DFT results

the reaction HCOOH* → HCO* + OH* on Mo(321) precovered with 3.6 N(CH3)2 per nm², 1.11 nm² cell
functional: r2SCAN+rVV10//rev-vdW-DF2
remark: the same calculation in rev-vdW-DF2 missed its lab check on clean surfaces' barriers; any barrier to entering the layer is left out; only an estimate, as no saddle converged
E_a,app (from the gas-phase reactant): -1.63 eV